HSE06@PBE predicts that the (11-20) surface of BeMgO2 in P3m1 (9.1 Å film) has an ionization potential of 6.73 eV. HSEsol gives the (110) surface of rock-salt BaTe in Fm-3m (19.7 Å film) an ionization potential of 4.48 eV. In experiments on BaTe (cubic, Fm-3m), the ionisation energy is 4.8 eV (298 K, photoelectric threshold).